Q: What does PBEsol give for GeBiGaS4 (I-4m2)?
A: The calculated band gap is 0.0 eV.